First-principles data

Calculations on the reaction Mo(NH2)I* → Mo(NH2)* + I* on Mo/N-terminated β-Mo2N(001) with r2SCAN+rVV10//rev-vdW-DF2 (remark: this method puts whole depositions too far uphill; the program warned about an electronic state) yield a Δ_rE for separately adsorbed species of 0.12 eV.